Calculated properties

* HfTiSi, (101)-oriented film, ~10 Å thick, indexed on the ordered crystal's axes: DFT-HSE06 density of electronic states g(E) within roughly 0.2 eV on either side of the Fermi level 0.695 states/eV per atom
* IrRhCo2 (I-4m2, tetragonal): DFT-r2SCAN density of electronic states g(E) within roughly 0.2 eV on either side of the Fermi level 1.137 states/eV per atom, average vF 2.819 10⁵ m/s, near-EF spin polarization -6.94 %, largest single-site spin moment (m_max) 1.978 μ_B
* Sc2Pt2Ga, (100)-oriented film, ~8 Å thick, indexed on the ordered crystal's axes: optB88-vdW density of electronic states g(E) within roughly 0.2 eV on either side of the Fermi level 0.770 states/eV per atom
* (100) HfRuPtSi2 surface (I-4m2, tetragonal), thickness t = 3.9 Å: DFT (LDA) (remark: doubtful) density of electronic states g(E) within roughly 0.2 eV on either side of the Fermi level 0.413 states/eV per atom